formula, functional, result
In2Se3-tet on GeS, r2SCAN+rVV10, adhesion energy 14.9 meV/Å^2; interfacial distance 3.36 angstrom; dipole-induced potential step at the interface -0.0613 eV
InS(010) [Pnnm] on CsCl(110) [Pm-3m], r2SCAN+rVV10 with HSE06 band edges, valence band discontinuity ΔEv (positive if higher in InS) 1.85 eV; conduction band discontinuity ΔEc (positive if higher in InS) -2.85 eV